Formula	Space group	Case	Functional	Remark	Result
zinc blende Zn0.67Mg0.33O with Sn on 4.17% of the cation sites and compensating vacancies on 4.17% of the cation sites	-	stress-free, one quasi-random Zn28Mg16Sn2O48 cell	HSE06 on r²SCAN+rVV10 geometries	not checked against measurements	highest filled level relative to the wurtzite phase's (aligned at the anions) 0.22 eV; lowest empty level relative to the wurtzite phase's (aligned at the anions) -0.26 eV
Ni3Si	Pm-3m	Rh on Si's site	r2SCAN meta-GGA	not checked against measurements	solution energy (against bulk Rh and bulk Si) 3.03 eV
bare (-111) surface of monoclinic ZrO₂	-	C atom (in C3H9Si; bonded to 3 H and Si; one of 3 alike) of reacted SiMe3(OMe) (split into C3H9Si (on O) and CH3O (on Zr)), adsorbate coverage of 0.75 per nm²	PBEsol ΔSCF on r²SCAN+rVV10 geometries	its lab check passed, but had no case like this; other products may be lower	core-level C 1s binding energy (from the vacuum level of the adsorbate-free surface, calibrated to one measured line) 289.56 eV
amorphous SiO2 with 4.1 OH per nm²	-	C atom (in a molecule with no bond to the surface; bonded to 2 H and O) of intact adsorbed HCHO, coverage 0.69 per nm²	r²SCAN+rVV10	one small patch, and a learned potential made the glass; the surface is metastable, as it has a lower form; at best metastable, as a reacted form is lower	bond length C-H 1.10 Å; bond length C-O 1.21 Å; height above the adsorbate-free surface's top heavy atom -0.9 Å
wurtzite aluminum nitride	-	Ti_Al–Hᵢ center, total magnetization (μB): 1 for q = +1, 0 for q = 0, metastable minimum for q = 0	DD-r²SCAN	one charge is never the lowest (negative U); a lower electronic state was found; such values missed their lab check	emission width at 0 K (hole capture at charge 0) 0.55 eV
surface site with coordination number 5 on α-AlF₃(01-12)	-	ligand transfer F* + HBr → Br* + HF, which hands Br to a top Al atom (originally bonded to 5 F), surface unit cell of 1.92 nm²	r²SCAN+rVV10	this method missed its lab check on barriers; no saddle was found; the ligand ends on another atom	activation barrier (from the adsorbed state) 1.40 eV
zinc-blende gallium arsenide	F-43m	Ga_As–Ga_As center, charge +1, spin 1/2, about Cs symmetry, nucleus: Ga with 5 Ga at 2.38 to 2.91 Å, part of the defect, 2.91 Å from the atom with the most spin	HSE06 hybrid DFT	the ground state is unsure; the isotropic part lacks core polarization	principal ⁶⁹Ga hyperfine value (smallest in size) 5.34 MHz; principal ⁶⁹Ga hyperfine value (middle in size) 5.72 MHz; principal ⁶⁹Ga hyperfine value (largest in size) -6.03 MHz
amorphous GeSe₂ network	-	reaction Se-Se + HBr → Se-Br + H-Se of one molecule with one Se-Se bond, at one 2.36 Å bond picked as typical, with the attacked Se bonded to 1 Ge and 1 Se, and the leaving Se to 1 Se and 1 Ge at an angle of 101° to the bond	r²SCAN+rVV10	not checked against measurements; a learned potential made the glass	energy of the molecule beside the bond before it reacts (relative to the free gas and the empty glass) -0.25 eV